We ran SOGGA on Ru2Co2CuAl5 [P4/mmm, #123] and found that its average DOS within approximately ±0.4 eV of the Fermi level is 0.475 states/eV per atom.
When a neutral Si interstitial in Ba3Ga4Si2 [C2/m, #12] (27-atom host supercell, chemical potentials taken from the elemental phases) is calculated with SevenNet-0 (machine-learned potential), the energy of formation is 0.7 eV.